Compound & Space group & Functional & Mean atomic volume [Å3/atom] \\
\hline
Sr$_5$PbS$_6$ & P$\bar{3}$1m & r2SCAN & 27.8 \\